DFT results

According to r²SCAN, Na2NiTiO4 (P2/m, No. 10) has an energy of formation of -2.27 eV/atom.